First-principles data

[r²SCAN] CaTiPd6 (P4/mmm, no. 123): phonon-limited resistivity at 300 K along the best direction = 21.07 μΩ cm
[GGA-PBEsol] Ti2Pd3Pt3 (P6_3/mmc, no. 194): phonon-limited resistivity at 300 K along the best direction = 18.98 μΩ cm, ratio of the highest to the lowest resistivity by direction = 1.51, phonon-limited resistivity at 77 K by Ziman's formula = 3.74 μΩ cm, rise of the phonon-limited resistivity with temperature at 300 K = 0.363 % per K, Drude lifetime of the electrons at 300 K = 34.6 fs, plasma energy in PBEsol = 2.40 eV
[GGA-PBEsol] Co2MnGe (Fm-3m): phonon-limited resistivity at 300 K along the best direction = 11.04 μΩ cm, mean spin polarisation of a current that phonons alone scatter = 100 %, size of the mean spin polarisation of a current that phonons alone scatter = 100 %, largest spin polarisation along any direction of a current that phonons alone scatter = 100 %
[GGA-PBEsol] BaAgO2 (P4/mmm, no. 123): phonon-limited resistivity at 300 K along the best direction = 12.28 μΩ cm, ratio of the highest to the lowest resistivity by direction = 97.37, phonon-limited resistivity at 77 K by Ziman's formula = 1.03 μΩ cm, rise of the phonon-limited resistivity with temperature at 300 K = 0.457 % per K, Drude lifetime of the electrons at 300 K = 14.6 fs, plasma energy in PBEsol = 4.27 eV
[GGA-PBEsol] Sc3InO (Pm-3m, no. 221): phonon-limited resistivity at 300 K along the best direction = 26.14 μΩ cm, ratio of the highest to the lowest resistivity by direction = 1.00, phonon-limited resistivity at 77 K by Ziman's formula = 2.42 μΩ cm, rise of the phonon-limited resistivity with temperature at 300 K = 0.402 % per K, Drude lifetime of the electrons at 300 K = 15.4 fs, plasma energy in PBEsol = 3.49 eV
[GGA-PBEsol] rocksalt NbC (Fm-3m, no. 225): phonon-limited resistivity at 300 K along the best direction = 17.60 μΩ cm, ratio of the highest to the lowest resistivity by direction = 1.00, phonon-limited resistivity at 77 K by Ziman's formula = 1.89 μΩ cm, rise of the phonon-limited resistivity with temperature at 300 K = 0.416 % per K, Drude lifetime of the electrons at 300 K = 4.8 fs, plasma energy in PBEsol = 7.58 eV
[r²SCAN] ordered SrIn0.5Al1.5 (Cm, no. 8): phonon-limited resistivity at 300 K along the best direction = 21.28 μΩ cm
[r²SCAN] Sr2CaSi2N2 (P21/m): phonon-limited resistivity at 300 K along the best direction = 11.27 μΩ cm
[r²SCAN] Zr3Tc2In (P4/mmm): phonon-limited resistivity at 300 K along the best direction = 17.72 μΩ cm
[GGA-PBEsol] ScTi4N5 (I4/m, no. 87): phonon-limited resistivity at 300 K along the best direction = 17.51 μΩ cm, ratio of the highest to the lowest resistivity by direction = 1.03, phonon-limited resistivity at 77 K by Ziman's formula = 1.11 μΩ cm, rise of the phonon-limited resistivity with temperature at 300 K = 0.457 % per K, Drude lifetime of the electrons at 300 K = 6.7 fs, plasma energy in PBEsol = 6.42 eV
[r²SCAN] Zr4RhSi (Cmmm, no. 65), spin-orbit: if heavy: phonon-limited resistivity at 300 K along the best direction = 102.77 μΩ cm, ratio of the highest to the lowest resistivity by direction = 3.71, phonon-limited resistivity at 77 K by Ziman's formula in r2SCAN, with any correction for spin-orbit coupling = 36.56 μΩ cm, rise of the phonon-limited resistivity with temperature at 300 K in r2SCAN, with any correction for spin-orbit coupling = 0.347 % per K, Drude lifetime of the electrons at 300 K in r2SCAN, with any correction for spin-orbit coupling = 4.5 fs, plasma energy in r2SCAN, with any correction for spin-orbit coupling = 2.45 eV
[r²SCAN] Ti2WB2 (P4/mbm): phonon-limited resistivity at 300 K along the best direction = 7.74 μΩ cm
[GGA-PBEsol] V2SiC (P6_3/mmc, no. 194): phonon-limited resistivity at 300 K along the best direction = 20.32 μΩ cm, ratio of the highest to the lowest resistivity by direction = 1.56, phonon-limited resistivity at 77 K by Ziman's formula = 1.73 μΩ cm, rise of the phonon-limited resistivity with temperature at 300 K = 0.456 % per K, Drude lifetime of the electrons at 300 K = 13.9 fs, plasma energy in PBEsol = 3.91 eV
[r²SCAN] Y5Sn4 (Cmce, no. 64): phonon-limited resistivity at 300 K along the best direction = 43.27 μΩ cm
[r²SCAN] BaCu6As4 (I4/mmm, no. 139): phonon-limited resistivity at 300 K along the best direction = 25.21 μΩ cm
[r²SCAN] Ti6O (P-31m, no. 162): phonon-limited resistivity at 300 K along the best direction = 42.33 μΩ cm
[GGA-PBEsol] KYCu2P2 (P-3m1): phonon-limited resistivity at 300 K along the best direction = 30.66 μΩ cm, ratio of the highest to the lowest resistivity by direction = 97.32, phonon-limited resistivity at 77 K by Ziman's formula = 5.91 μΩ cm, rise of the phonon-limited resistivity with temperature at 300 K = 0.378 % per K, Drude lifetime of the electrons at 300 K = 20.6 fs, plasma energy in PBEsol = 2.28 eV
[r²SCAN] SrPd4Si2 (Cmmm, no. 65), spin-orbit: if heavy: phonon-limited resistivity at 300 K along the best direction = 24.48 μΩ cm, ratio of the highest to the lowest resistivity by direction = 1.36, phonon-limited resistivity at 77 K by Ziman's formula in r2SCAN, with any correction for spin-orbit coupling = 4.94 μΩ cm, rise of the phonon-limited resistivity with temperature at 300 K in r2SCAN, with any correction for spin-orbit coupling = 0.360 % per K, Drude lifetime of the electrons at 300 K in r2SCAN, with any correction for spin-orbit coupling = 8.7 fs, plasma energy in r2SCAN, with any correction for spin-orbit coupling = 4.53 eV
[r²SCAN] Y3Mg2Ru (Cmmm, no. 65): phonon-limited resistivity at 300 K along the best direction = 28.89 μΩ cm
[r²SCAN] LaNiIn4 (Cmcm, no. 63): phonon-limited resistivity at 300 K along the best direction = 16.98 μΩ cm
[r²SCAN] Ho2SCl2 (R-3m, no. 166): phonon-limited resistivity at 300 K along the best direction = 61.09 μΩ cm
[r²SCAN] Mg5Cd2In5 (C2/m, no. 12): phonon-limited resistivity at 300 K along the best direction = 12.64 μΩ cm
[r²SCAN] FeB-type ZrGe: phonon-limited resistivity at 300 K along the best direction = 25.02 μΩ cm
[r²SCAN] La7Ni16 (I-42m, no. 121): phonon-limited resistivity at 300 K along the best direction = 161.65 μΩ cm
[r²SCAN] DyCd2 (P6/mmm, no. 191): phonon-limited resistivity at 300 K along the best direction = 25.74 μΩ cm
[GGA-PBEsol] LiBa2Rh (R3m): phonon-limited resistivity at 300 K along the best direction = 55.38 μΩ cm, ratio of the highest to the lowest resistivity by direction = 1.25, phonon-limited resistivity at 77 K by Ziman's formula = 14.70 μΩ cm, rise of the phonon-limited resistivity with temperature at 300 K = 0.342 % per K, Drude lifetime of the electrons at 300 K = 22.7 fs, plasma energy in PBEsol = 1.84 eV
[r²SCAN] ScTi2N3 (Immm, no. 71): phonon-limited resistivity at 300 K along the best direction = 17.13 μΩ cm
[GGA-PBEsol] L12 MnPt3: phonon-limited resistivity at 300 K along the best direction = 7.65 μΩ cm, mean spin polarisation of a current that phonons alone scatter = 50 %, size of the mean spin polarisation of a current that phonons alone scatter = 50 %, largest spin polarisation along any direction of a current that phonons alone scatter = 50 %
[r²SCAN] Hf2Nb2C3 (C2/m): phonon-limited resistivity at 300 K along the best direction = 14.61 μΩ cm
[r²SCAN] Zr5N2 (C2/c): phonon-limited resistivity at 300 K along the best direction = 81.65 μΩ cm
[r²SCAN] TiN: phonon-limited resistivity at 300 K along the best direction = 16.48 μΩ cm
[r²SCAN] Sc2GaAs (Cmcm): phonon-limited resistivity at 300 K along the best direction = 24.19 μΩ cm